With DD-RSH-CAM, we obtain for Au₂SiTe₃ in Cmc2₁ a calculated E_g (direct) of 2.033 eV.
With GGA-PBEsol, we obtain for ordered In₀.₆Ga₀.₄As₀.₂Sb₀.₈ in R3m (uniaxial strain ε = -0.75% along [0001]) a lowest Γ-point phonon frequency excluding acoustic modes (imaginary reported as negative) of 25.85 cm^-1.
Calculations on ordered Li₃As₀.₅P₀.₅ in P6̄m2 with HSE06 yield an enthalpy of formation of -0.79 eV per atom.
With GGA-PBEsol, we obtain for YZrPd2 in Amm2 an enthalpy of formation of -0.74 eV per atom.
With SCAN, we obtain for W3Co in Pm-3n a calculated band gap of 0.00 eV.
With GGA-PBEsol, we obtain for YNiSi in P6̄m2 a (ρλ)_avg over directions of 9.816 10⁻¹⁶ Ω m², a ρ_0λ within the basal plane of 12.29 10⁻¹⁶ Ω m², a ρλ along the c-axis of 7.001 10⁻¹⁶ Ω m², a Poisson's ratio (Voigt–Reuss–Hill average) of 0.313, a longitudinal wave velocity of the polycrystalline aggregate of 5.535 km s⁻¹ and a v_t (polycrystal) of 2.889 km s⁻¹.
Calculations on HgGaAlTe₃Se in P1 with TASK yield an electron effective mass m* of 0.20 m₀.
With r²SCAN, we obtain for NiPt₃Al₈ in Pm3̄m a volume of 16.6 A^3/atom.
Calculations on HfRuI₆ in P3̄1m (ε_biax = -0.75% in the (0001) plane) with HISS yield a calculated band gap of 2.95 eV.
Calculations on ZrNi₂Sn in P6₃/mmc with SCAN yield a density of states within about 0.2 eV of the Fermi energy of 0.639 states/eV per atom.
With r²SCAN+rVV10, we obtain for BeMn₂O₃ in Imm2 (same cell size and shape as BeZn₂O₃) a net magnetization of 1.67 μ_B/atom.
With PET-MAD-S 1.6+D3(BJ) (machine-learned potential), we obtain for Mg₂Cd₄ZnTe₇ in R3m a lowest Γ-point phonon frequency excluding acoustic modes (imaginary reported as negative) of 16.46 cm^-1, a direction-averaged lattice contribution to the thermal conductivity at room temperature of 4.080 W/m-K, a 300 K lattice thermal conductivity (LTC) transverse to the c axis of 4.296 W/m-K, a lattice thermal conductivity κ_L along c at room temperature of 3.648 W/m-K and an average κ_L at room temperature (isotopically pure) of 4.164 W/m-K.